According to HSE06 ΔSCF on r2SCAN+rVV10 geometries, a surface Si atom (bonded to O and 2 Si, and to C of the adsorbate; 1.4 Å below the adsorbate-free surface's top heavy atom) beside reacted CH2 (inserted into a surface Si-Si bond) on Si(100)-(2×1), with one OH and one H on each dimer, and every OH on the same side of the row (coverage 0.85 per nm²) (remark: the surface is metastable, as it has a lower form; other products may be lower) has a core-level Si 2p3/2 binding energy (from the vacuum level of the adsorbate-free surface, calibrated to one measured line) of 104.80 eV and a core-level Si 2p3/2 binding-energy shift (relative to the substrate's own line) of 1.12 eV.